Simulation summary

AlNaSe2 [I4/mcm], (100) face, 15.1-Å-thick slab / HISS / electron affinity 3.34 eV
1T-PtSe2 [P-3m1], Cd substituting for Pt, 1 in 9 / HSE06+D3(BJ) (remark: doubtful: it includes the strain energy of another functional's geometry) / substitution energy 0.90 eV
GaN2NiTi4 [P-6m2], (11-20) face, 7.4-Å-thick slab / DFT (LDA) / density of states within about 0.2 eV of the Fermi level 0.721 states/eV per atom
GeLaRh [P63/mmc], (11-20) face, 8.5-Å-thick slab / r2SCAN+SOC / density of states within about 0.2 eV of the Fermi level 0.590 states/eV per atom
Ir4Rh [R-3m], (10-11) surface, 7.0 Å film / vdW-DF-C09 (remark: doubtful: it includes the strain energy of another functional's geometry) / surface energy 3.86 J/m²
CaPd4Ge2 [P42/mnm], Au substituting for Pd, 1 in 16 / optB88-vdW (remark: doubtful: it includes the strain energy of another functional's geometry) / substitution energy 0.51 eV
Bi2S3 [P-1], neutral bismuth monovacancy (V_{Bi}) (site 1 of 3), 30-atom supercell / DFT-PBEsol / calculated widest gap near the Fermi level 0.586 eV / calculated gap between filled and empty levels 0.000 eV; vs expt.: undoped Bi2S3 (orthorhombic, Pnma): band gap = 1.3 eV
BaNi4O8 [R-3m], manganese on the nickel site (Mn_{Ni}) (site 1 of 2), 1/8 substitution / DFT (LDA) / net spin moment of the cell 6.058 μB / largest spin moment on one atom 2.431 μB